compound  symmetry  case  theory  remark  result
Sb  P6/mmm  at 1 GPa  PBEsol  -  DOS near E_F (about ±0.4 eV) 0.579 states/eV per atom
orthorhombic Cu1 Fe1 Pt2  #47  -2% uniaxial strain along [010]  PBEsol  -  DOS near E_F (about ±0.4 eV) 0.736 states/eV per atom; largest on-site spin moment 3.067 Bohr magnetons; E(ε) − E(0) 2.770 meV atom⁻¹; stress along the uniaxial loading direction (positive for tension) -3.148 GPa
trigonal C9 Si3 Sn4  #156  -  rVV10  -  DOS near E_F (about ±0.4 eV) 0.161 states/eV per atom
tetragonal Cl4 Na2 Ni1  #141  spins alternating (001) planes  r²SCAN  doubtful  DOS near E_F (about ±0.4 eV) 0.401 states/eV per atom
orthorhombic In4 Ni1  #68  +2% biaxial strain in the (001) plane, other dimensions held  PBEsol  doubtful: the cell's symmetry or starting geometry may have kept it from a lower structure  DOS near E_F (about ±0.4 eV) 0.460 states/eV per atom; E(ε) − E(0) 8.756 meV atom⁻¹; direction-averaged in-plane stress σ_ip (positive for tension) 2.040 GPa
orthorhombic Co1 Fe1 Ni2  #25  -  vdW-DF  -  DOS near E_F (about ±0.4 eV) 0.869 states/eV per atom; spin polarization P close to the Fermi level -57.78 %; largest on-site spin moment 2.904 Bohr magnetons
NiAuIn2  P2/m  -0.75% biaxial strain in the (100) plane  PBE  -  DOS near E_F (about ±0.4 eV) 0.383 states/eV per atom; direction-averaged in-plane stress σ_ip (positive for tension) -0.830 GPa
monoclinic Hf1 Si8 Ti1 V2  #8  on the lattice of HfZr2TiSi8  r²SCAN  -  DOS near E_F (about ±0.4 eV) 0.483 states/eV per atom